{"compound": "α-alumina", "space_group": "R-3c", "system": "substitutional arsenic impurity at the aluminum site (As_Al), charge -1, spin 1/2, about C3 symmetry, nucleus: Al with 6 O at 1.85 to 1.99 Å, 4.63 Å from the atom with the most spin, mean of 3 alike", "method": "HSE06 hybrid DFT", "²⁷Al C_Q [MHz]": 2.55, "EFG asymmetry parameter η": 0.37, "spin density integrated over the atom's Voronoi cell [electrons]": 0.001, "p-projected spin magnetization within the atom's PAW sphere [electrons]": 0.001}